[TPSS] NiPtCo₂Si₄ (space group Pm, #6): density of electronic states g(E) within roughly 0.2 eV on either side of the Fermi level = 0.291 states/eV per atom
[r2SCAN] CuPt₃ (space group P-6m2, #187): density of electronic states g(E) within roughly 0.2 eV on either side of the Fermi level = 0.962 states/eV per atom, average vF = 4.940 10⁵ m/s